First-principles data

Task: estimate the HISS result for interstitial-type H defect near the boundary of non-crystalline ZrO$_{2}$ on non-crystalline Al$_{2}$O$_{3}$ (d = 5.8 Å from interface 2 into a-ZrO$_{2}$, bonding: 1 O (q = +1), 2 Zr (q = -1)) (remark: one site in one model; the same calculation in HSE06 missed its lab check).
Answer: thermodynamic charge-state transition energy (+1/-1) measured from the valence band top of amorphous ZrO$_{2}$ 4.64 eV

Q: What does r²SCAN give for V_O defect in the interface region of a-ZrO$_{2}$ on a-SiO$_{2}$ (a-SiO$_{2}$ side, 3.1 Å from interface 1, site with 2 Si nearest neighbors) (remark: one site in one model; a metastable level in HSE06; the same calculation in HSE06 missed its lab check)?
A: The thermodynamic charge-state transition energy (+2/+1) measured from the valence band top of amorphous ZrO$_{2}$ is 2.44 eV and the thermodynamic charge-state transition energy (+1/0) measured from the valence band top of amorphous ZrO$_{2}$ is 1.63 eV.